Calculated properties

Crystal	Symmetry	System	Functional	Remark	Mean electron mass [electron masses]
Cd2Zn2S3Se	P3m1	-	GGA-PBE	-	0.13
SnPbI₆	-	nanosheet, isotropic in-plane strain of +2.4%	GGA-PBEsol	doubtful	1.78
GeC	R-3m	-	GGA-PBE	-	0.31
Mg₄CdS₄Te	#160	-	GGA-PBE	-	0.22
B₆N₅As	#155	-	rVV10	-	0.70
SnSiO₄	#51	at 6 GPa	r²SCAN	-	0.58
SnZn₂GeN₄	#7	-	GGA-PBEsol	-	0.09
monoclinic HfO2	P21/c	-1% biaxial strain in the (001) plane	PW91	-	1.48
Zr₂HfSiO₈	#115	-	GGA-PBEsol	-	0.40
Al₅N₄As	#82	-	r²SCAN	-	0.35
SnGeSeTe	#26	-	rev-vdW-DF2	doubtful: the gap is so narrow that the bands may be inverted	0.19
TiGe₂O₆	#21	lattice parameters set to SnGe₂O₆ values	LDA	doubtful	1.70
SnHf₂SiO₈	#119	-	LAK	-	0.58
SnZnLi₂Se₄	#82	under biaxial strain of -1% in the (001) plane	GLLB-SC	-	0.32
InScN₂	#123	-	LDA	doubtful	0.30
GeO₂	#20	-	GGA-PBE	-	0.49